Computed values

When C on Se's site in free-standing monolayer 2H-WSe2 is calculated with rev-vdW-DF2, the stable charge state at midgap Fermi level is 0.00 e.
We ran optB88-vdW//r2SCAN+rVV10 on the reaction O-H* + Hf(OtBu)4 → O-Hf(OtBu)3* + tBuOH (Hf(OtBu)4 = tetrakis(tert-butoxo)hafnium) at a full inhibitor layer of aniline (bound by aniline + OH* → C6H6N* + H2O; 4.2 per nm²), less one molecule per cell, on amorphous HfO2 surface with an OH density of 6.7 nm⁻² (1.19 nm² surface unit cell) (remark: not checked against measurements; a surface atom is drawn up, over an unknown barrier; one patch of a glass that a learned potential made) and found that its ΔE, separated reactants → adsorbed products is -0.35 eV and its ΔE_rxn (separated reactants → separated products) is 0.39 eV.
We ran DFT (r2SCAN) on C_O–H_i in monoclinic ZrO2 (charge +3, at a 3-fold site of O, C1 symmetry, atom: the defect's C, with 1 H, 2 O and 3 Zr as neighbours) and found that its largest wavenumber from the one-atom partial Hessian (rest of the lattice frozen) is 1070 cm^-1, its middle principal Einstein frequency of the atom with the rest of the lattice held fixed is 824 cm^-1 and its Einstein wavenumber along the softest principal axis (all other atoms fixed) is 672 cm^-1.
When ZB AlN containing 16.7% dysprosium (cation basis) (0 GPa, Al40Dy8N48 quasirandom supercell, single configuration) is calculated with r2SCAN+rVV10, the effective coordination number of aluminum is 4.0, the mean bond distance of Al to its bonded neighbours is 1.909 Å, the effective coordination number of dysprosium is 4.0, the mean bond distance of Dy to its bonded neighbours is 2.206 Å, the effective coordination number of nitrogen is 3.7 and the mean bond distance of N to its bonded neighbours is 1.926 Å.
When a Mn_i center in h-BN in P63/mmc is calculated with r2SCAN+rVV10 with HSE06 band edges (remark: a lower state may be missing; a further charge may be stable), the highest thermodynamically stable charge state is 2 e and the lowest stable defect charge state is -1 e.
When Al(N(CH3)2)3 adsorbed on Al-terminated θ-CuAl2(001) is calculated with optB88-vdW//rev-vdW-DF2 (remark: the same calculation in rev-vdW-DF2 missed its lab check), the E_ad (negative = bound) is -2.80 eV and the formation energy (reference phases: Al(s), CH4(g), NH3(g), H2(g)) is 1.83 eV.
We ran DFT (r2SCAN) on F_O–H_i in β-Ga2O3 (charge 0, at a 3-fold site of O, C1 symmetry, local vibrational mode: the highest of 3, mainly a stretch of Ga-H) (remark: rough, as the stretch pulls hard on its neighbours) and found that its change in harmonic wavenumber upon deuteration at the defect's H site is -523.3 cm^-1 and its harmonic H/D frequency ratio with the defect's H replaced by D is 1.401.
We ran DFT (r2SCAN) on an In atom (bonded to 6 O; 2.84 Å from the defect) at interstitial H (charge -1; as a hydroxyl; nearest metals In at 2.6 Å, Ga at 2.7 Å, In at 2.7 Å, In at 2.7 Å and In at 2.8 Å) in amorphous mixed oxide of indium, gallium and zinc in the atomic proportions 10:1:1 (remark: not checked against measurements; a learned potential made the glass; it may ionize in a larger cell; metals trap two of the electrons, and in HSE06 such forms are almost never as stable as charge +1; without the cell's charged background, about 0.2 eV higher per unit of positive charge; with the core hole its sign may differ) and found that its In 1s binding energy shift in the initial-state approximation, relative to the In mean in the pristine film is -0.39 eV and its initial-state ΔBE(In 1s) vs. the same atom without the defect is -0.03 eV.
We ran hybrid DFT (HSE06) on a-SiO2/a-InGaZnO4 interface with a nearby oxygen vacancy (2.2 Å deep in the a-InGaZnO4 layer measured from interface 2, bonded to 1 Ga and 2 Zn) (remark: one site in one model; one charge is only metastable; the glass itself may hold the carrier; the defect moves or rebonds away from this site; not converged with the cell's size; an unsure charge correction; a lower structure may be missing; this method missed its lab check) and found that its trap energy E_T − E_V for the +2/0 transition, with respect to the a-SiO2 valence band is 3.93 eV and its (+2/0) charge transition level below the CBM of amorphous SiO2 is 3.54 eV.
When [AlMe2Cl]2 adsorbed on hydroxylated α-Al2O3(0001), with 15.3 bridging OH per nm² (coverage 0.73 per nm², intact) is calculated with r2SCAN+rVV10 (remark: partly dissociated, with a bond stretched by over 18%), the substrate deformation energy E_def,sub is 1.14 eV, the adsorbate deformation energy is 3.66 eV, the adsorbate-surface interaction energy relative to the deformed fragments is -6.38 eV and the dispersion component of the adsorption energy from the nonlocal correlation functional is -0.62 eV.
When the reaction [TaF(OH)4(H2O)] + HF ⇌ [TaF2(OH)3(H2O)] + H2O in aqueous solution is calculated with r2SCAN-D4/SMD//B3LYP-D4 with 12 explicit outer waters (remark: not checked against measurements, and ωB97M-V/SMD's mean absolute error on binding constants is 1.8 log units), the base-10 logarithm of the equilibrium constant at 25 °C is 3.7.
We ran HSE06 on r2SCAN geometries on an O atom (bonded to 1 Ga and 2 Zn; 2.68 Å from the defect) at an O vacancy holding one H (charge +1; as H on metal; the missing O was bonded to 1 In, 1 Ga and 1 Zn; nearest metals Ga at 1.8 Å, In at 2.1 Å, Zn at 2.5 Å, Ga at 2.8 Å and Zn at 3.4 Å) in amorphous In-Ga-Zn oxide (In:Ga:Zn = 1:2:1) (remark: such values missed their lab check; a learned potential made the glass) and found that its ¹⁷O quadrupolar coupling constant C_Q is 5.63 MHz.
When Pt_6 cluster on the clean MgO(100) surface (non-reacted adsorption configuration) is calculated with HSE06+D3(BJ)//r2SCAN+rVV10 (remark: the same calculation in r2SCAN+rVV10 missed its lab check; the flat form isn't level), the energy of the heaped or upright form less the flat-lying form is -1.80 eV.
When the reaction N-H* + HfCp2Cl2 → N-Hf(C5H5)Cl2* + CpH (with that N pulled off the surface, so that the unit has no bond to the surface; HfCp2Cl2 = dichlorobis(cyclopentadienyl)hafnium) on AlN(0001) with θ(NH2) = 0.75 and θ(NH3) = 0.25 per top-layer Al atom (1.00 nm² surface unit cell) is calculated with r2SCAN+rVV10 (remark: not checked against measurements; a product has no bond to the surface, and might desorb; the polar slab has an unscreened field), the ΔE, separated reactants → adsorbed products is 1.52 eV, the ΔE_rxn (separated reactants → separated products) is 1.94 eV and the energy required to desorb the gaseous product is 0.42 eV.
When a Co_Si center in 4H-SiC (4H polytype, charge -1, spin 2, on the hexagonal site of Si, about Cs symmetry, nucleus: C with 3 Si at 1.84 to 1.85 Å and 1 Co at 2.00 Å, 2.0 Å from the atom with the most spin) is calculated with DD-PBE0 on HSE06 geometries (remark: the ground state is unsure), the A_iso(¹³C) is 9.12 MHz, the ¹³C anisotropic hyperfine parameter b (A∥ = a + 2b) is 3.67 MHz and the net unpaired spin inside the atomic Voronoi polyhedron is 0.173 electrons.
When P on Se's site in As2Se3 in C2/m (on the 4i site with 3 As neighbours at a mean 2.64 Å) is calculated with DD-RSH-CAM (remark: this method missed its lab check), the highest thermodynamically stable charge state is 1 e and the lowest stable defect charge state is -1 e.
When the C6H6(a) + O(a) → cyclo[CCHCHCHCHCH](a) + OH(a) step on the Ir(211) slab is calculated with optB88-vdW//rev-vdW-DF2 (remark: not checked against measurements), the reaction energy with each species adsorbed separately is 0.54 eV.
We ran DFT (r2SCAN) on an O atom (neighbours Zn at 1.98 Å (which has 4 O), In at 2.11 Å (6 O), In at 2.14 Å (3 O), Zn at 2.22 Å (4 O); 3.5 Å from the defect) at an O vacancy holding one H (charge 0; as H on metal; the missing O was bonded to 1 In and 3 Zn; nearest metals In at 1.6 Å, Zn at 2.2 Å, Zn at 2.3 Å, Zn at 3.0 Å and In at 3.2 Å) in amorphous InGaZnO4 (remark: not checked against measurements; a learned potential made the glass; it may ionize in a larger cell; this form is never the stable one in HSE06) and found that its ¹⁷O a_iso is -67.8 MHz, its ¹⁷O HFC tensor principal value of least magnitude is -60.5 MHz, its principal value of A(¹⁷O) with the second-largest magnitude is -60.8 MHz and its largest-magnitude principal component of the oxygen-17 hyperfine interaction is -82.0 MHz.
When an In atom (with a share of the trapped electrons; neighbours O at 2.15 and 2.26 Å; nearest metal Ga at 2.87 Å; 3.63 Å from the defect) at an O vacancy holding one H (charge -1; as H on metal; the missing O was bonded to 3 In; nearest metals In at 1.6 Å, In at 2.1 Å, Ga at 3.1 Å, In at 3.5 Å and In at 3.6 Å) in non-crystalline In-Ga oxide of metal composition In:Ga = 1:1 is calculated with LAK ΔSCF on r2SCAN geometries (remark: not checked against measurements; a learned potential made the glass; it may ionize in a larger cell; metals trap two of the electrons, and in HSE06 such forms are almost never as stable as charge +1; without the cell's charged background, about 0.2 eV higher per unit of positive charge), the ΔBE(In 3d) relative to the In mean in the defect-free film is -0.77 eV.
When adsorbed CNH2 on Si–Ti-terminated C54-TiSi2(131) (lattice constants ordered a < b < c) is calculated with RPBE//rev-vdW-DF2 (remark: the same calculation in rev-vdW-DF2 missed its lab check), the E_f [CH4(g)/NH3(g)/H2(g) reference] is 1.60 eV.
When a Cr_i center in α-quartz SiO2 in P3221 is calculated with r2SCAN with HSE06 band edges (remark: a lower state may be missing; a further charge may be stable), the lowest stable defect charge state is -2 e.
We ran PBE0-D3(BJ)/SMD//B3LYP-D4 on the oxidation of the Si–Si bond in the silicon cluster model Si(OH)3-SiH3 by ClO⁻ in aqueous solution (etchant conc. 1 M, single-step oxidation, 3 added explicit H₂O) (remark: this method missed its lab check) and found that its maximum Gibbs energy rise from the reactants or any minimum to a later transition state at 25 °C is 40.5 kJ mol⁻¹ and its log₁₀(k_TST/s⁻¹) per bond (25 °C, [etchant] = 1 M) is 5.7.
When the gas-phase dissociative electron attachment e⁻ + Ta(NtBu)(NEtMe)3 → Ta(NEtMe)3 + NtBu⁻ is calculated with B2GP-PLYP-D3(BJ)//ωB97X-D3(BJ) (remark: not checked against measurements), the thermochemical threshold at 0 K is 6.26 eV.
When the oxidation by aqueous H2O2 of the Si–Si bond in silicon modeled as a SiH2(OH)–Si(SiH3)3 cluster (reactants plus 3 explicit H2O, etchant conc. 1 M, multistep oxidative route) is calculated with ωB97M-V/C-PCM//B3LYP-D4 (remark: this method missed its lab check; the change with temperature is unreliable), the log₁₀(k_TST/s⁻¹) per bond (80 °C, [etchant] = 1 M) is -1.5.